First-principles data

Calculations on GeSiO4 (Cmmm, No. 65) ((001)-plane biaxial strain: +3%, cell clamped out of plane) with PBE+D3 yield a computed smallest valence-to-conduction band gap at the same k-point of 1.969 eV.
Calculations on TiSiO4 (Cmmm, No. 65) with GW (G0W0@PBE) yield a computed smallest valence-to-conduction band gap at the same k-point of 2.710 eV.
Calculations on LaLuAl2O6 (I-42m) (at 1.5 GPa) with PBEsol yield a computed smallest valence-to-conduction band gap at the same k-point of 3.665 eV.
Calculations on TiSn3O8 (Immm, No. 71) (-1.5% [100] uniaxial strain) with HSEsol yield a computed smallest valence-to-conduction band gap at the same k-point of 3.406 eV.